Calculated properties

optB88-vdW gives Ta3Nb2C5 [Cm] (ε_[001] = +1%, uniaxial) a density of states N(E) averaged over approximately E_F ± 0.2 eV of 0.799 states/eV per atom. When GaAs (zincblende, F-43m) is measured, the bulk modulus is 77 GPa. revPBE+D3(BJ) gives gallium arsenide [P6_3/mmc] a bulk modulus K of 82 GPa. r2SCAN predicts that zirconium titanate [F-43m] has a mean atomic volume of 27.2 Å³ per atom. LDA predicts that a sheet of WRe2S6 has an E_vac − E_VBM of 4.92 eV.